Q: What does r²SCAN+D4 give for InGaAl2P4 (I-4)?
A: The calculated smallest direct gap is 1.983 eV.

Task: estimate the HSE06 result for Al5PAsSb3 (Imm2) (at 2 gigapascals).
Answer: calculated smallest direct gap 1.525 eV

Q: What does GGA-PBEsol give for Pb2CdS3 (Immm) ((001)-plane biaxial strain: +3%)?
A: The calculated smallest direct gap is 1.062 eV.

Q: What does HSE12 give for GeSi7C8 (F-43m) (same cell size and shape as SnSi7C8)?
A: The calculated smallest direct gap is 2.602 eV.

Task: estimate the HSE06 result for Si3Ge2Sn (P3m1) (uniaxial strain ε = -2.4% along [0001]).
Answer: calculated smallest direct gap 0.524 eV, energy relative to the unstrained cell 6.785 meV/atom and uniaxial stress, positive in tension -3.973 GPa

Q: What does WC give for Al4P2AsSb (P3m1)?
A: The calculated smallest direct gap is 0.471 eV.

Q: What does WC give for Mg4Te3S (Cm)?
A: The calculated smallest direct gap is 1.799 eV.

Task: estimate the HSE06 result for In3Al2PAs4 (R3m).
Answer: calculated smallest direct gap 1.224 eV and hole mass (harmonic mean over directions) 0.178 m_e

Task: estimate the HSEsol+SOC result for NaGeSb (P63mc).
Answer: calculated smallest direct gap 1.004 eV and hole mass (harmonic mean over directions) 0.236 m_e

Q: What does GW (G₀W₀@PBEsol) give for Sr4ZnS5 (I4/mmm)?
A: The calculated smallest direct gap is 2.704 eV.

Q: What does HSE06 give for ScAlN2 (P-4m2) ((001)-plane biaxial strain: -2%)?
A: The calculated smallest direct gap is 4.296 eV.

Q: What does DD-RSH-CAM give for MgSiO3 (C2/m) ((001)-plane biaxial strain: +1.6%)?
A: The calculated smallest direct gap is 8.888 eV.
Experimentally, unstrained MgSiO3 (enstatite, Pbca) has a band gap of 8.8 eV (300 K, normal-incidence specular reflectance).

Task: estimate the HISS result for SrMgS2O8 (R-3) (ε_biax = +3% in the (0001) plane, all other strains zero).
Answer: calculated smallest direct gap 9.013 eV, energy relative to the unstrained cell 9.856 meV/atom and mean in-plane stress, positive in tension 4.122 GPa

Task: estimate the r²SCAN+D3(BJ) result for CaO4Br2 (Ccce) (same cell size and shape as SrO4Br2).
Answer: calculated smallest direct gap 2.228 eV

Q: What does rVV10 give for Sr4SbTe2Cl (I4/mmm) (-2.4% biaxial strain in the (100) plane)?
A: The calculated smallest direct gap is 0.858 eV.

Task: estimate the HSE06 result for KLa2F7 (Cmmm).
Answer: calculated smallest direct gap 7.984 eV

Q: What does HSE06 give for CaS2 (I4/mcm)?
A: The calculated smallest direct gap is 3.093 eV.

Task: estimate the LDA result for W3Se2Te4 (P-6m2).
Answer: calculated smallest direct gap 0.643 eV

Q: What does PBE0 give for ScInGaN3 (P3m1) (uniaxial strain ε = +0.75% along [0001])?
A: The calculated smallest direct gap is 3.498 eV.

Task: estimate the HSE06 result for BiCuSeO (P4/nmm) (ε_biax = +1.5% in the (001) plane, all other strains zero).
Answer: calculated smallest direct gap 1.147 eV

Task: estimate the M08-SO result for chalcopyrite ZnSnAs2.
Answer: calculated smallest direct gap 1.928 eV
Experiment gives it a band gap of 0.7 eV.

Q: What does HSEsol give for SeS (P1) (ε_biax = +3% in the (010) plane, all other strains zero)?
A: The calculated smallest direct gap is 2.576 eV.

Task: estimate the optB88-vdW result for Li2BaCaAs2 (P-3m1) (same cell size and shape as Li2BaCaP2).
Answer: calculated smallest direct gap 0.909 eV

Q: What does PBE0 give for InB4NAs4 (R3m) ((10-10)-plane biaxial strain: -1.2%)?
A: The calculated smallest direct gap is 1.729 eV, the energy relative to the unstrained cell is 4.494 meV/atom and the mean in-plane stress, positive in tension is -4.355 GPa.

Q: What does HSE06 give for kesterite-type Cu2ZnSnSe4 (at 1.5 gigapascals)?
A: The calculated smallest direct gap is 0.845 eV.
In the lab, Cu2ZnSnSe4 (I-4) at ambient pressure shows a band gap of 1.0 eV (direct).

Q: What does r²SCAN give for YScGaN3 (P3m1) (+1.5% uniaxial strain along [1-100])?
A: The calculated smallest direct gap is 2.164 eV.

Q: What does N12-SX give for BaSr3O4 (Pm-3m) (at 8 gigapascals)?
A: The calculated smallest direct gap is 3.772 eV.

Q: What does evGW0@r²SCAN give for ZnCdGa4O8 (C2/m)?
A: The calculated smallest direct gap is 2.993 eV.

Q: What does PBE0 give for AlZn2SbSO5 (P1) (same cell size and shape as ScZn2SbSO5)?
A: The calculated smallest direct gap is 2.431 eV.

Q: What does LDA give for Sr2GeO4 (Ama2) ((010)-plane biaxial strain: -1%)?
A: The calculated smallest direct gap is 3.143 eV.

Q: What does HISS give for In2PSb (R3m)?
A: The calculated smallest direct gap is 0.256 eV.

Q: What does HSE06 give for LaYO3 (R-3)?
A: The calculated smallest direct gap is 5.879 eV.